crystal, space group, theory, net magnetic moment [μB per atom]
LiCaPtSb, F-43m, PBE, 0.00
Ti5Ni4In, P4/m, r²SCAN, 0.00